Simulation summary

We ran DFT (r2SCAN) on the (0001) face of ilmenite-type zinc metatitanate (film thickness 4.6 Å) and found that its ionization potential (IP) is 6.17 eV. We ran DFT (r2SCAN) on the (001) face of indium(I) chloride [No. 63] (film thickness 6.7 Å) and found that its ionization potential (IP) is 5.39 eV. We ran HSE06@PBE on an atomically thin sheet of barium tetrafluorostannate [No. 129] (layer count 2) and found that its ionization potential (IP) is 6.31 eV. When the (11-20) face of ZnHgMgTe$_3$ [No. 156] (film thickness 9.0 Å) is calculated with DFT (PBE), the ionization potential (IP) is 5.28 eV. When the (11-20) face of AlBN$_2$ [No. 156] (film thickness 8.6 Å) is calculated with HSE06@PBE, the ionization potential (IP) is 6.00 eV. We ran DFT (LDA) on the (0001) surface of β-Si3N4 [P63/m] (7.3 Å film) and found that its ionization potential (IP) is 6.04 eV. We ran DFT (PBE) on the (11-20) face of NbTaLi$_2$O$_6$ [No. 148] (film thickness 5.2 Å) and found that its ionization potential (IP) is 6.64 eV. We ran DFT (PBE) on the (001) face of γ-lithium aluminate (film thickness 6.3 Å) and found that its ionization potential (IP) is 6.34 eV. We ran HSEsol on the (100) face of AuPS$_4$ [No. 82] (film thickness 16.4 Å) and found that its ionization potential (IP) is 6.36 eV. When an atomically thin sheet of BiSbSeTe$_2$ [No. 160] (layer count 2) is calculated with PBE+D3(BJ) (remark: doubtful), the ionization potential (IP) is 4.86 eV. When the (110) surface of SnS2 [I-42d] (9.5 Å film) is calculated with HSEsol, the ionization potential (IP) is 6.95 eV. Experimentally, SnS2 (P-3m1) has an ionisation energy of 6.54 eV. When the (10-10) face of Li$_2$HCl [No. 166] (film thickness 5.8 Å) is calculated with DFT (PBEsol), the ionization potential (IP) is 5.52 eV.